compound & system & method & remark & result \\
\hline
substitutional Ge at the Ga dangling-bond site (three N neighbours) near the interface between SiO$_2$ and the polar faces of Al$_{0.25}$Ga$_{0.75}$N & cation-polar (0001) Al$_{0.25}$Ga$_{0.75}$N/SiO$_2$ interface #1, site 0.6 Å into Al$_{0.25}$Ga$_{0.75}$N & HSE06 & one site in one model; this method missed its lab check & isotropic 73Ge hyperfine parameter at the most spin-polarized atom in charge state +1 -476.6 MHz \\
P-4m2 Si$_3$Ge doped with 1.5×10²¹ cm⁻³ Tl (4.17% of the Si sites) & ordered alloy host, neutral dopants in a periodic supercell, site with 2 Si and 2 Ge neighbors, lattice fixed at undoped r2SCAN values, C$_{2v}$ site, without spin-orbit coupling & HSE06 on r²SCAN geometries & not checked against measurements; another form is close in energy, and other methods may prefer it; the band is ill-defined at some k-points; the mass is rough, as the band is strongly mixed & carrier group velocity at the Fermi surface divided by that of the pristine host band, corrected for the array's zone folding 0.98 \\
wurtzite Zn$_{0.67}$Mg$_{0.33}$O(0001) thin-film capacitor with its top and bottom Au(111) electrodes shorted together & 8 cation monolayers, minority cation in zigzag chains, fcc Au lattice-matched to the film, abrupt monodomain model, interface on the head side of the polarization & r²SCAN+rVV10 & not checked against measurements; an electrode reconstructed & 2D density of Mg(film)···Au(electrode) close contacts 3.7 per nm²; shortest Mg(film)–Au(electrode) distance 2.72 angstrom; average length of interfacial contacts between Mg atoms of the film and Au atoms of the electrode 2.72 angstrom; 2D density of Zn(film)···Au(electrode) close contacts 22.0 per nm²; shortest Zn(film)–Au(electrode) distance 2.80 angstrom; average length of interfacial contacts between Zn atoms of the film and Au atoms of the electrode 2.82 angstrom \\
diffusion of the pair of substitutional Al and a vacancy on Si sites along the coincidence interface of tetragonal MoSi2(110) with Ti-terminated TiN(111) & domain-matched at 4:9 surface unit cells, 0.1° twist, TiN carrying strains of 0.9% and 0.6% & PBEsol & the same calculation in r2SCAN missed its lab check; an idealized interface & migration barrier along [$\bar{1}$11] 2.01 eV; in-plane diffusion barrier ⊥ [$\bar{1}$11] 2.01 eV; migration barrier along the easiest direction, referenced to bulk 1.39 eV; migration barrier in the easiest direction minus the bulk's, plus the segregation energy 0.64 eV \\